First-principles data

Task: estimate the DFT-PBEsol result for Ge3STe2 (Cm).
Answer: computed largest eigenvalue gap in the neighborhood of the Fermi level 0.433 eV and computed HOMO-LUMO energy gap ΔEHL 0.433 eV

Task: estimate the PBE+D3(BJ) result for ordered W₀.₅Mo₀.₅S₂ (No. 6).
Answer: average volume per atom 17.3 A^3/atom